| Compound | Space group | Theory | Electron band mass [m_e] |
|---|---|---|---|
| GaKGeO$_4$ | C2, no. 5 | DFT-LDA | 0.47 |